{"compound": "ordered PbZr0.5Ti0.5O3", "space_group": "#107", "system": "-2.4% equibiaxial strain in (001), other strain components zero", "method": "PET-MAD-S 1.6 (machine-learned potential)", "strain energy per atom [meV per atom]": 17.72, "mean biaxial stress (tension positive) [GPa]": -9.283}
{"compound": "ordered Si0.5Ge0.5", "space_group": "#166", "system": "ε = +2% along [11-20], all other strain components zero", "method": "PBE", "strain energy per atom [meV per atom]": 4.117, "uniaxial normal stress (compression negative) [GPa]": 2.931}
{"compound": "GaAl2Sb3", "space_group": "Imm2", "method": "PBEsol", "minimum optical phonon frequency ω_min at the Γ point (imaginary modes negative) [cm^-1]": 57.63}
{"compound": "PtRuNi2Si4", "space_group": "#6", "method": "SevenNet-l3i5 (machine-learned potential)", "formation energy [eV/atom]": -0.58}
{"compound": "HfZr2WF12", "space_group": "R-3m", "method": "PBEsol", "remark": "doubtful: it relaxed to a cell whose proportions differ from the given one's by over 8%", "average DOS within approximately ±0.4 eV of the Fermi level [states/eV per atom]": 0.570}
{"compound": "cubic perovskite strontium stannate", "method": "MACE-MPA-0 (machine-learned potential)", "isotropic aggregate V_P [km s⁻¹]": 6.456, "shear sound speed (polycrystalline) [km s⁻¹]": 3.748, "elastic Debye temperature θ_D [K]": 515.3}
{"compound": "HgZnSe2", "space_group": "P3m1", "method": "Stillinger-Weber (force field)", "average volume per atom [Å³ per atom]": 25.3}
{"compound": "ordered In1.5Ga0.5O3", "space_group": "#146", "system": "-2.4% equibiaxial strain in (0001), other strain components zero", "method": "SCAN", "m_e* [m0]": 0.22}
{"compound": "SrY2Ta2O9", "space_group": "#139", "system": "under 4 GPa pressure", "method": "r2SCAN", "hole conductivity effective mass (directional harmonic mean) [m0]": 1.593}
{"compound": "ordered AlTe0.5Se0.25S0.25", "space_group": "#156", "method": "PBE+D3", "formation energy [eV/atom]": -0.53}
{"compound": "tetragonal CsAuBr3 perovskite", "space_group": "I4/mmm", "method": "r2SCAN", "average volume per atom [Å³ per atom]": 34.9}
{"compound": "CuIn3", "space_group": "#123", "method": "MACE-MPA-0 (machine-learned potential)", "average volume per atom [Å³ per atom]": 22.6}
{"compound": "SnSi11", "space_group": "#25", "method": "r2SCAN", "calculated density [g cm⁻³]": 2.799, "nearest-neighbor distance averaged over all atoms [Å]": 2.371, "lattice parameter a [Å]": 3.907, "lattice constant b [Å]": 11.75, "cell length c [Å]": 5.527, "⟨d⟩ from the Sn site to its 4 NNs [Å]": 2.547}
{"compound": "AlBAs2", "space_group": "#160", "method": "HSE06@PBE", "calculated direct band gap [eV]": 1.199}
{"compound": "Si2GeO6", "space_group": "C222", "method": "GLLB-SC", "remark": "doubtful", "hole conductivity effective mass (directional harmonic mean) [m0]": 3.245}
{"compound": "CdGeSeTe", "space_group": "R3m", "method": "PBE", "calculated density [g cm⁻³]": 6.285, "nearest-neighbor distance averaged over all atoms [Å]": 2.863, "lattice parameter a [Å]": 4.194, "cell length c [Å]": 20.38, "⟨d⟩ from the Ge site to its 6 NNs [Å]": 2.946}